Simulation summary

With DFT-HSE06, we obtain for the Σ11 (332)[1-10] symmetric tilt grain boundary in diamond-cubic Si (remark: from thin grains and few k-points, so it can be tenths of an eV off; may depend on the cell's size) a theoretical band gap Eg of 1.20 eV, a highest occupied level relative to the bulk VBM of -0.06 eV and a lowest unoccupied state relative to the bulk CB minimum of 0.01 eV.
Calculations on GaN (P63mc) (wurtzite, [2-1-10] tension at a fixed hydrostatic pressure of 4 GPa, other stress components relaxed, stress and strain relative to the hydrostatic state) with HSE06 on r²SCAN geometries (remark: on a coarse k-mesh that may miss the band edges) yield a band gap at the r2SCAN maximum stress of 2.01 eV.